| crystal | symmetry | case | functional | remark | result |
|---|---|---|---|---|---|
| YAl3N4 | Cm, #8 | nickel in an interstitial position, ordered phase of the alloy | hybrid DFT (HSE06) | a lower state may be missing; this method missed its lab check on levels | zero-phonon line (ZPL) for hole capture at q = 0 2.26 eV; lattice relaxation energy for hole capture by the 0 charge state 0.71 eV; mean energy of the phonons coupled to hole capture by a centre of charge 0 63 meV; classical hole capture barrier from the configuration coordinate diagram (initial charge 0) 0.83 eV; PL peak position for radiative hole capture by the 0 charge state 1.54 eV; full width at half maximum of the emission band at 300 K for hole capture at charge 0 0.55 eV |
| c-BN | - | carbon in an interstitial position, charge state +1, 1 unpaired electron, free-carrier scattering neglected, defect concentration 1 × 10²⁰ cm⁻³ | HSE06 (partly with r2SCAN force constants) + T-matrix and Boltzmann transport | the same calculation in r2SCAN missed its lab check on dopants that give free carriers; the defect's scattering is probably a little low; leaves out scattering by the defect's spin or reorientation; from a small supercell, whose images affect the defect strongly | κ_lat at 300 K with boundary scattering (L = 20 nm) 55.2 W m⁻¹ K⁻¹; κ_lat at 300 K with boundary scattering (L = 100 nm) 129 W m⁻¹ K⁻¹; κ_lat at 300 K with boundary scattering (L = 1000 nm) 236 W m⁻¹ K⁻¹ |
| [MnF3(H2O)3] in aqueous solution | - | octahedron, 2S+1 = 5 | ωB97M-V/SMD//B3LYP-D4 with no outer waters | - | HOMO eigenvalue -10.602 eV; LUMO eigenvalue (state may have diffuse character) -0.588 eV; solvation energy from a continuum solvent model -173.0 kJ/mol; magnitude of the dipole moment 12.87 D |
| TiC | Fm-3m, #225 | silicon impurity atoms dissolved, chemical potentials bounded by the elemental phases or spontaneous vacancy formation, competing compounds not considered | DFT (r2SCAN) | this method missed its lab check; this route is in doubt | activation energy for Ti-vacancy-mediated diffusion at equilibrium under Ti-rich conditions, referenced to the most stable site 9.47 eV; equilibrium Ea for Ti-vacancy-assisted diffusion from the ground-state site, C-rich 8.26 eV |
| free-standing (110) slab of polar orthorhombic (Pca21) Hf0.5Zr0.5O2 with 8 cation layers | - | c as the polar axis, Hf layers alternating with Zr layers, each surface carrying 1 adsorbed NH3 per 37 Å² | r2SCAN+rVV10 | not checked against measurements | surface formation energy (mean of both faces, relative to the crystal and free NH3 at 0 K) 1.3 J/m^2; relative energy ΔE taking the bulk m-phase (P21/c) and isolated NH3 at 0 K as zero 399.0 meV per cation; parent bulk phase energy with the monoclinic (P21/c) bulk set to zero 39.3 meV per cation; E_ads per NH3 on the clean slab (negative if exothermic) -1.632 eV |
| surface step TiH(CH3)Cl2* + H* → Ti(CH3)Cl2* + H2* on γ-TiAl(110) terminated by Al | - | - | r2SCAN+rVV10//rev-vdW-DF2 | this method puts whole depositions too far uphill; the energy of spin polarization is rev-vdW-DF2's; the slab's lower magnetic state isn't used | ΔrE for separately adsorbed species 1.26 eV |
| Ni cluster with 3 atoms on Ti(0001) | - | lowest-energy structure lying parallel to the surface | DFT-PBEsol | the program warned about an electronic state; the slab's magnetism may be an artefact | shortest Ni-Ni bond length in the cluster 2.49 Å; closest contact with a surface Ti atom 2.29 Å; net Hirshfeld spin moment of the cluster 0.0 Bohr magnetons; binding energy of the cluster to the surface, relative to the free cluster in the same frozen geometry (positive if bound) 12.80 eV |
| La2MgNi2 | P4/mbm, #127 | cell and coordinates from the r²SCAN meta-GGA | DFT-PBEsol | - | average Fermi velocity 3.67 ×10⁵ m/s |
| Ga vacancy with added 3 H near the interface of amorphous HfO2 on amorphous InGa3Zn2O8 | - | d_int = 3.0 Å (in a-InGa3Zn2O8, from interface #1) | DFT (r2SCAN) | one site in one model; the defect moves or rebonds away from this site; includes a wider rearrangement of the stack; not checked against measurements | −ΔE for the capture of 3 free H atoms, EF at the VBM of a-InGa3Zn2O8 14.26 eV |
| monoclinic HfO2 | - | mercury incorporated on the hafnium sublattice, total magnetic moment 0 μB for q = +2 and 1 μB for q = +1 | HISS | such values missed their lab check | vertical luminescence energy for conduction-band electron capture, initial defect charge +2 3.89 eV; vertical photoionization energy for electron emission from charge state +1 6.47 eV |
| *N2H4 → *NH2NH + *H on Mo(110) predosed with oxygen to 8.0 atoms nm⁻² | - | surface cell area 1.12 nm² | rev-vdW-DF2 | this method missed its lab check on clean surfaces' barriers; the barrier may be too high, as the path starts above the reactants' lowest state; any barrier to entering the layer is left out | energy of the activated complex relative to the reactant in the gas phase -0.76 eV |
| dissociation of adsorbed SiClOH into adsorbed OH and adsorbed SiCl on the Ru/Si-terminated (110) surface of CsCl-type RuSi | - | - | optB88-vdW//rev-vdW-DF2 | the same calculation in rev-vdW-DF2 missed its lab check | forward activation barrier from the adsorbed reactant 1.12 eV |
| gaseous Hf(NEt2) | - | name: (diethylamido)hafnium | B2GP-PLYP-D3(BJ)//ωB97X-D3(BJ) | not checked against measurements; spin-contaminated | ionization energy without geometry relaxation 5.86 eV |
| MgCl2 surface with (10-14) orientation | - | reaction Mg(NMe3)* + 2 Cl* → Mg vacancy + MgCl2(NMe3)(g) at a top Mg atom (originally bonded to 5 Cl), 1.56 nm² surface cell | RPBE//r2SCAN+rVV10 | not checked against measurements | energy required for desorption of the etch product 1.36 eV |
| β-Si3N4(0001) surface with 6.0 NH2 and 6.0 NH groups per nm² | - | surface N atom (bonded to 2 Si, and to Hf of the adsorbate; 1.4 Å below the adsorbate-free surface's top heavy atom) beside the adsorbed product of the step Hf-N-H* + SiH2I2 → Hf-N-SiH2I* + HI (earlier: HfCl4 binds at N-H and loses Cl as HCl, then NH3 replaces the grafted group's Cl with NH2, releasing HCl (three times)), adsorbed at a surface density of 0.67 × 10¹⁴ per cm² | PBEsol ΔSCF on r2SCAN+rVV10 geometries | its lab check passed, but had no case like this; the product may have lower forms | BE(N 1s) relative to E_vac of the surface prior to adsorption (single-line experimental calibration) 399.79 eV; N 1s binding energy shift relative to the substrate peak -0.77 eV |
| amorphous SiO2 with 4.1 Si-CH3 per nm² | - | N atom (in a molecule with no bond to the surface; bonded to 2 H and C) of intact adsorbed aniline, coverage 0.69 per nm² | PBEsol ΔSCF on r2SCAN+rVV10 geometries | its lab check passed, but had no case like this; one small patch, and a learned potential made the glass | BE(N 1s) relative to E_vac of the surface prior to adsorption (single-line experimental calibration) 403.60 eV |
| a-In-Ga-Zn-O (In:Ga:Zn = 3:1:1) containing an Cl_i defect | - | at a site where it rests at charge -1 as a chloride ion, with Cl bonded to In at 2.60 Å, In at 2.76 Å, In at 2.80 Å, In at 2.91 Å, Fermi level at the conduction band minimum, against ½Cl2 | DFT (r2SCAN) | a learned potential made the glass; not checked against measurements; one site in one model | formation energy at charge -1 -0.58 eV |
| WO3(001) (monoclinic, clean surface) | - | ordered monolayer of the thiol C8H18S (R-SH → RS* + H*, R = octyl, H* on a surface anion) | r2SCAN+rVV10 on rev-vdW-DF2 geometries | not checked against measurements; a small difference, which magnifies errors; at one density or more, protons moved, so the layer isn't quite the equation's product | incremental reaction energy per added molecule (1.84 → 3.69 nm⁻², negative if exothermic) -1.6 eV |
| amorphous Al2O3 with 7.2×10¹⁴ OH/cm² | - | reaction O-H* + SiMe3Cl → O-SiMe3* + HCl (SiMe3Cl = chlorotrimethylsilane), 1.11 nm² supercell | rev-vdW-DF2//r2SCAN+rVV10 | r2SCAN+rVV10 missed its lab check on barriers; a lower path may exist; one patch of a glass that a learned potential made; other bonds change too; the slab has a lower form | activation barrier from the adsorbed state 0.49 eV; apparent activation energy relative to the separated reactants -0.17 eV; greatest barrier out of a local minimum on the reaction path 0.63 eV |
| CH3CH(CH3)NCHCH(ads) → CH3C(CH3)NCHCH(ads) + H(ads) on Si-terminated NiSi2(111) | - | - | rev-vdW-DF2 | - | length of the breaking C-H bond in the transition state 1.71 Å; modulus of the imaginary harmonic frequency of the transition structure on a rigid slab 561 cm^-1; net QTAIM charge on the adsorbate in the transition state -1.51 e; zero-point energy correction to the forward activation energy -0.18 eV |
| bare anatase TiO2(101) | - | ordered monolayer of the amine C4H11N (R-NH2 → RNH2*, R = butyl), 2.58 molecules per nm², 1 per cell | rev-vdW-DF2 | this kind of calculation missed its lab check; such changes were mostly too negative | ΔWF upon coating (vacuum-level offset, band bending not included) -1.87 eV |
| amorphous oxide of In and Zn in the atomic ratio 1:3 | - | Zn atom (bonded to 3 O; to 4 O without the defect; 2.25 Å from the defect) at an O vacancy holding one H (charge -1; as H on metal; the missing O was bonded to 3 In and 1 Zn; nearest metals In at 1.7 Å, Zn at 2.0 Å, Zn at 2.2 Å, Zn at 2.7 Å and Zn at 3.0 Å) | DFT (r2SCAN) | not checked against measurements; a learned potential made the glass; it may ionize in a larger cell; metals trap two of the electrons, and in HSE06 such forms are almost never as stable as charge +1; without the cell's charged background, about 0.2 eV higher per unit of positive charge; with the core hole its sign may differ | initial-state Zn 1s core-level binding energy shift relative to the Zn average in the defect-free film 1.10 eV; initial-state contribution to the Zn 1s binding energy shift, referenced to the same atom with no defect present 0.64 eV |
| GaN | P6_3mc, #186 | ordered alloy formed by replacing 1 out of every 2 Ga atoms with Al, wurtzite-type, uncharged GaAlN2 cell in space group P3m1 with full (0001) monolayers of Al, [0001] tensile loading with all other stresses relaxed to zero | RPBE | not checked against measurements; earlier instabilities weren't tested | ideal tensile strength (first maximum of the true stress) 30.3 GPa; engineering tensile strain at peak stress 13.5 %; change in ideal tensile strength relative to the pure host 16.2 % |
| gaseous IrCp(CO)(NH3) | - | name: ammine(carbonyl)(cyclopentadienyl)iridium | PBE0-D3(BJ)//ωB97X-D3(BJ) | not checked against measurements | ionization energy without geometry relaxation 6.17 eV; adiabatic ionization energy (AIE) 6.02 eV; electron affinity (adiabatic, anion in loosely held pieces) 0.37 eV; anion vertical detachment energy (anion consists of loosely bound fragments) 1.95 eV |
| gas-phase EI fragmentation pathway SbH2(NH2) + e⁻ → [SbH2]⁺ + NH2 + 2e⁻ | - | - | B2GP-PLYP-D3(BJ)//ωB97X-D3(BJ) | not checked against measurements | thermodynamic threshold (T = 0 K) 11.12 eV |
| 180° wall between polar domains on the (31-40) plane of wurtzite AlN | - | IDB*-type boundary kinked every 3½ cells, advancing by displacement of its kinks, biaxially strained by +3% in the plane normal to the polar axis | r2SCAN+rVV10 | this method missed its lab check | domain-wall expansion (wall-normal) 4 pm |
| electron-impact ion-pair formation from gas-phase MoCl(CO)3 producing MoCl(CO)2⁻ and CO⁺ | - | - | PBE0-D3(BJ)//ωB97X-D3(BJ) | not checked against measurements | thermodynamic threshold (T = 0 K) 13.52 eV |
| P21/c monoclinic Hf0.5Zr0.5O2 with 3.12% Y and 3.12% Ga cation-site substitution and 1.56% compensating O-site vacancies | - | zero pressure, one Hf15Zr15YGaO63 SQS | r2SCAN+rVV10 | not checked against measurements | pseudocubic lattice parameter, shortest axis 5.120 Å; intermediate pseudocubic lattice parameter 5.199 Å; longest pseudocubic lattice constant 5.286 Å |
| rutile SnO2 | P42/mnm | Ba on Sn's site, with the pure elements as reservoirs | hybrid DFT (HSE06) | not checked against measurements | formation energy ΔEf with the Fermi level at the center of the bandgap 4.93 eV; most stable charge state with the Fermi level at midgap -1 e; E_form at the VBM (q = +2) 3.99 eV; E_form at the VBM (q = 0) 5.36 eV; E_form at the VBM (q = -1) 6.36 eV; E_form at the VBM (q = -2) 7.90 eV |
| the reaction SiCl3N(C(CH3)(NCH(CH3)2))(CH(CH3)2)* → iPr-amd* + SiCl3* on Si-terminated CoSi2(111) | - | iPr-amd: N,N'-diisopropylacetamidinate | rev-vdW-DF2 | a lower path, on which other bonds change too, may exist | length of the breaking N-Si bond in the transition state 2.08 Å; modulus of the imaginary harmonic frequency of the transition structure on a rigid slab 46 cm^-1; net QTAIM charge on the adsorbate in the transition state -0.57 e; zero-point energy correction to the forward activation energy -0.05 eV |
| the reactant complex of the gas-phase ligand exchange SiCl(CH3)3 + AlCl3 → SiCl2(CH3)2 + Al(CH3)Cl2 | - | singlet | PBE0-D3(BJ)//ωB97X-D3(BJ) | not checked against measurements | 298 K enthalpy referenced to the isolated reactants -72.7 kJ/mol |
| wurtzite ZnO doped with 33.3% Mg on the cation sites | - | zero pressure, one Zn32Mg16O48 SQS | r2SCAN+rVV10 | - | density 4.798 g/cc; effective frequency of polar phonons polarized perpendicular to c 442 cm^-1; effective frequency of polar phonons polarized along c 408 cm^-1 |